Computed values

LaRhGe$_3$ [I4mm, no. 107]; DFT (r2SCAN); volume: 19.9 Å³ per atom
BaBiO2I [P4/nmm]; r²SCAN+rVV10; magnetic moment: 0.00 μB per atom